When Pd3MgCa2As4 (P-4m2, #115) is calculated with r2SCAN meta-GGA, the DOS within ~0.4 eV of EF is 0.348 states/eV per atom.

When a neutral Sb-on-Pd antisite (site 1 of 4) in Pd9Cr2Sb (P4/mmm, #123) (24 atoms per supercell) is calculated with MS-PBEl, the DOS within ~0.4 eV of EF is 0.901 states/eV per atom, the spin polarization near EF is 37.23 % and the maximum atom-resolved spin moment is 3.340 μ_B.

When a neutral missing Ir atom (site 1 of 3) in ZnIr4La2Ge3 (P-4m2, #115) (30 atoms per supercell) is calculated with mBEEF, the DOS within ~0.4 eV of EF is 0.551 states/eV per atom.

We ran DFT (PBEsol) on Ir4ScSr2Ge3 (P-4m2, #115) and found that its DOS within ~0.4 eV of EF is 0.465 states/eV per atom.